First-principles data

[DFT-PBEsol] tetragonal (P42/nmc) Hf0.5Zr0.5O2 with Si on 6.25% of the cation sites, clamped to the polar phase's (001) plane at +2% biaxial strain, in its own lowest orientation, one quasi-random Hf15Zr15Si2O64 cell (remark: the same calculation in r2SCAN+rVV10 missed its lab check; the tetragonal cell is distorted, and is tetragonal only on average): E_rel (reference: monoclinic film) = 46.9 meV per formula unit
[DFT-PBEsol] tetragonal P42/nmc Hf0.5Zr0.5O2 with Al substituting 6.25% of the cation sites and charge-compensating vacancies on 1.56% of the O sites, in-plane cell vectors of the polar phase's (111) plane scaled by +3% biaxial strain, own orientation of lowest energy, one special quasi-random Hf15Zr15Al2O63 cell (remark: the same calculation in r2SCAN+rVV10 missed its lab check; the tetragonal cell is distorted, and is tetragonal only on average): E_rel (reference: monoclinic film) = 22.1 meV per formula unit
[r2SCAN+rVV10] polar orthorhombic (Pca21) Hf0.5Zr0.5O2 with Ga on 6.25% of the cation sites and compensating vacancies on 1.56% of the O sites, clamped to the polar phase's (111) plane at +3% biaxial strain, in its own lowest orientation, one quasi-random Hf15Zr15Ga2O63 cell (remark: not checked against measurements; the best-oriented polar phase is strongly distorted): E_rel (reference: monoclinic film) = 39.9 meV per formula unit
[DFT-PBEsol] polar Pca2₁ phase of ZrO2 with 6.25 cat.% Si, in-plane cell vectors of the polar phase's (001) plane scaled by +1% biaxial strain, own orientation of lowest energy, one special quasi-random Zr30Si2O64 cell (remark: not checked against measurements; the best-oriented polar phase is strongly distorted): E_rel (reference: monoclinic film) = 43.8 meV per formula unit
[DFT-PBEsol] tetragonal P42/nmc ZrO2 with Gd substituting 6.25% of the cation sites and charge-compensating vacancies on 1.56% of the O sites, in-plane cell vectors of the polar phase's (111) plane scaled by +3% biaxial strain, own orientation of lowest energy, one special quasi-random Zr30Gd2O63 cell (remark: the same calculation in r2SCAN+rVV10 missed its lab check; the tetragonal cell is distorted, and is tetragonal only on average): E_rel (reference: monoclinic film) = 16.9 meV per formula unit